Within HSE06 hybrid DFT, a near-interface Si dangling bond (three N neighbours) with an extra H, Si₃N₄ on polar-face GaN (5.1 Å deep in a-Si₃N₄ on N-face GaN (0001̄), interface 2) (remark: one site in one model; a lower structure may be missing; a form with H as a separate proton is probably lower; not checked against measurements) is found to have an E_b(H) at constant q = 0 (vs. free H atom, E_b > 0 means bound) of 4.00 eV and an E_bind(H) (relative to the isolated atom, ε_F at the VBM of GaN, positive if exothermic) of 2.40 eV.